DFT results

We ran LDA on an arsenic dopant on a sulfur site (next to 3 Ta) in hexagonal TaMoS4 in P-6m2 (25% As doping) (remark: doubtful) and found that its N(E) within ~0.4 eV of E_F is 0.279 states/eV per atom.
We ran PBEsol on tetragonal ordered Hf0.5Zr0.5N in I41/amd and found that its N(E) within ~0.4 eV of E_F is 0.309 states/eV per atom.
We ran LDA (VWN) on CsCl-type ScAl and found that its N(E) within ~0.4 eV of E_F is 0.525 states/eV per atom.
We ran SCAN on a neutral phosphorus-on-antimony antisite defect in trigonal In3NPSb in P3m1 (calculated in a cell of 24 atoms) and found that its N(E) within ~0.4 eV of E_F is 0.172 states/eV per atom.
We ran PBE on orthorhombic Ta2MoCN2 in Amm2 and found that its N(E) within ~0.4 eV of E_F is 0.191 states/eV per atom.
When a palladium dopant on a nickel site in orthorhombic FePtNi2 in Cmmm (6.25% Pd doping) is calculated with PBEsol, the N(E) within ~0.4 eV of E_F is 1.015 states/eV per atom, the near-E_F spin polarization is -53.11 %, the cell spin magnetic moment is 36.03 Bohr magnetons and the maximum site-projected spin moment is 2.944 Bohr magnetons.
When HgZnSeTe in R3m is calculated with PBEsol (remark: doubtful), the N(E) within ~0.4 eV of E_F is 0.049 states/eV per atom.
We ran PBE on TiTaAl6 in Cmmm (under +1.5% of biaxial strain in the (001) plane ({110} on the underlying tetragonal axes)) and found that its N(E) within ~0.4 eV of E_F is 0.315 states/eV per atom.